Calculated properties

Q: What does PBEsol give for a (11-20) slab of trihafnium tetranitride (R-3m) (8.5 Å film)?
A: The EA is 2.54 eV.

Q: What does HSE06 give for a (001) slab of lutetium orthoniobate (C2/m) (13.5 Å film)?
A: The EA is 3.62 eV.

Task: estimate the HSE06 result for the (010) surface of Ag2HgGeS3Te (Cm) (4.0 Å film).
Answer: EA 3.67 eV

Q: What does r2SCAN+D3(BJ)-ATM give for a (010) slab of MgCdZn2Se4 (Cm) (6.2 Å film)?
A: The EA is 3.59 eV.

Task: estimate the r2SCAN result for a (010) slab of bismuth indate (Pna2_1) (5.6 Å film).
Answer: EA 2.39 eV

Task: estimate the r2SCAN+rVV10 result for a (010) slab of HfW2RuO8 (Cmm2) (3.4 Å film).
Answer: EA 6.64 eV

Q: What does r2SCAN+rVV10 give for a two-dimensional crystal of Zr2Sn3S7Se3 (Cm) (2 layers)?
A: The EA is 5.37 eV.

Q: What does LDA give for the (010) surface of BaCu2Te2 (Pnma) (6.6 Å film)?
A: The EA is 2.92 eV.